Calculated properties

compound & case & functional & remark & standard deviation of the site-resolved initial-state Ga 2p XPS shifts [eV] \\
\hline
Si3N4 on the polar faces of Al0.25Ga0.75N & mean line of the regular Ga atoms inside the Al0.25Ga0.75N in a stack & PBEsol on HSE06 geometries & one small model of the interface & 0.07 \\